Q: What does r2SCAN on r2SCAN+rVV10 geometries give for a Ti atom (in C6H18N3Ti; bonded to 3 N, and to F of the surface) of reacted Ti(NMe2)4 (split into C6H18FN3Ti (with F from the slab, with no bond to the surface) and C2H6N (on Si)) on Si(100)-(2×1) with two F atoms per dimer, one at each end (coverage 0.85 per nm²) (remark: other products may be lower)?
A: The initial-state Bader charge of Ti (no core hole) is 2.06 e, the final-state partial charge on Ti from Bader analysis, including the charge of the core hole is 1.80 e and the Bader electrons gained by the adsorbate upon core-hole creation (overestimates the charge transfer) is 0.18.

Task: estimate the r2SCAN on r2SCAN+rVV10 geometries result for a surface Ti atom (bonded to 5 N, and to Cl of the adsorbate; level with the adsorbate-free surface's top heavy atom; one of 4 alike) beside intact adsorbed WCl5 on bare TiN(100) (coverage 0.86 per nm²).
Answer: initial-state Bader charge of Ti (no core hole) 1.85 e, final-state partial charge on Ti from Bader analysis, including the charge of the core hole 1.47 e, ground-state spin moment localized on Ti -0.08 μB and μ<sub>spin</sub>(Ti) with the core hole -0.34 μB

Task: estimate the r²SCAN result for Ti on Ru's site in amorphous Ru72B28 (mean over sites) (remark: a learned potential made the glass).
Answer: Bader charge on the Ti atom 1.48 e, Bader volume of Ti 8.6 Å³, magnetic moment per Ti atom 0 μB and distance between Ti and the closest atom 2.33 Å